We ran r2SCAN meta-GGA on intermetallic La2Pd5Cu5 [No. 47] and found that its density is 9.24 g/cc, its decomposition energy ΔEd (compound minus competing phases) is 9 meV/atom, its atomisation energy per atom is 4.49 eV atom⁻¹ and its DOS at EF is 0.31 per eV per atom.